According to HSE06 ΔSCF on r2SCAN geometries, substitutional Be paired with substitutional O (Be_C–O_C) in cubic diamond (carbon) (charge 0, atom: Be with 3 C at 1.63 Å and 1 O at 1.68 Å, part of the defect) (remark: such values missed their lab check, which had only other elements; one k-point can split like atoms by about 0.3 eV) has a Be 1s XPS chemical shift vs. Be on the C site (q = -2) of 3.57 eV.

According to r2SCAN ΔSCF, Be on Ga's site next to Sn on Ga's site in wurtzite GaN (P63mc) (charge 0, atom: Be with 4 N at 1.79 to 1.86 Å, part of the defect) (remark: such values missed their lab check, which had only other elements) has a Be 1s XPS chemical shift vs. Be on the Ga site (q = -1) of 0.45 eV.

At the PBEsol ΔSCF on r2SCAN geometries level, a Li substitutional on Be paired with an O-site vacancy (Li_Be–V_O) in bromellite (beryllium oxide) (charge -1, atom: Be with 3 O at 1.66 to 1.69 Å, 1.6 Å from the defect) (remark: such values missed their lab check, which had only other elements) shows a Be 1s binding energy shift with respect to the pristine bulk of -1.21 eV.